DFT (PBEsol) predicts that tungsten(IV) oxide (space group Fm-3m, cubic) has a formation energy from the elements of -1.5 eV per atom. As measured, WO2 (P21/c) has a formation enthalpy of -137 kcal/mol.
RPA@PBEsol gives Ti2GeN (space group P63/mmc) (remark: doubtful: it includes the strain energy of another functional's geometry) a formation energy from the elements of -1.2 eV per atom.